Computed values

* La2ZnBi4 (P-4m2): isotropic Eliashberg theory in r2SCAN isotropic Eliashberg Tc 0.0 K
* Co2Ir (#63): r2SCAN meta-GGA calculated VBM–CBM gap 0.00 eV
* CdSiP2 (I-42d): HSE06 hybrid DFT formation energy -0.27 eV/atom; vs measured: formation enthalpy = -108.8 kJ/mol
* AlTaO4 (Pbcn): r2SCANh magnetization M 0.00 μ_B/atom
* Hf(CN2)2 (#60): r2SCAN meta-GGA effective mass of electrons 0.95 m_e
* HfNb3C4 (C2/m): r2SCAN meta-GGA formation energy -0.76 eV/atom
* Mg2SeS (P-4m2): r2SCAN+rVV10 lowest zone-centre optical mode frequency 105 cm^-1, highest Γ-point phonon frequency including LO–TO splitting 399 cm^-1, mean wavenumber of the polar vibrational modes 310 cm^-1
* Fe3Co4Si (R-3m): r2SCAN meta-GGA compression modulus 207 GPa
* Li8SiO6 (P63cm): HSE06, without spin-orbit coupling calculated absorber energy bandgap (Eg) in the photodiode 6.46 eV
* BaLaSn (#139): phonons alone in r2SCAN, at 300 K r2SCAN electron mean free path at room temperature 4.1 nm
* Zn(C2H5N5)(CO3) (#33): an optimally tuned hybrid (PBE-based, with a spin-orbit correction) calculated optimally tuned hybrid-functional separation between the lowest direct gap and the fundamental gap 0.01 eV
* CoCrO4 (#63): HSE06 hybrid DFT (remark: without scattering by spins) lattice thermal conductivity κa at room temperature (Boltzmann transport, HSE06 hybrid functional) 8.10 W/mK, lattice thermal conductivity along the b axis at room temperature from the Boltzmann transport equation with HSE06 5.76 W/mK, c-axis lattice thermal conductivity at room temperature from the Boltzmann transport equation with HSE06 5.12 W/mK, HSE06-BTE average κ_lat at room temperature with no isotope scattering 6.34 W/mK, HSE06 BTE lattice thermal conductivity κL in the best-conducting direction at room temperature 8.10 W/mK
* Y3Pd2 (#148), (21-31) surface plane: r2SCAN+rVV10 work function 3.44 eV
* LaPdSn (#189): r2SCAN+rVV10 formation energy -1.00 eV/atom
* SrNH (Pnma): BSE on r2SCAN N K-edge linear dichroism 1.92 Mb, Bethe-Salpeter exciton binding energy Eb of the first N 1s absorption peak -0.5 eV
* CsNaHfTe3 (C2/c): r2SCAN meta-GGA average volume per atom 39.4 Å³ per atom